Calculated properties

1. YCuSi (P63/mmc): DFT (LDA) magnetic moment 0.00 μB/atom
2. Ta4WTe2 (I4/mmm): r²SCAN+rVV10 magnetic moment 0.00 μB/atom